First-principles data

Compound; Theory; Remark; log10 of the rate constant of the forward reaction in s⁻¹ at 200 °C; log10 of the rate constant of the forward reaction in s⁻¹ at 300 °C; log10 of the rate constant of the forward reaction in s⁻¹ at 400 °C; log₁₀(k_−1/s⁻¹), reverse step, per site with θ = 1 for each reacting adsorbate, T = 300 °C
the reaction cyclo[C(C(CH)(CH3))CHCHC(CH2)CHCH]* → cyclo[C(C(C)(CH3))CHCHC(CH2)CHCH]* + H* on Ru(10-11); harmonic transition-state theory on r²SCAN+rVV10//rev-vdW-DF2; the same calculation in rev-vdW-DF2 missed its lab check on barriers; 9.6; 10.2; 10.6; 6.0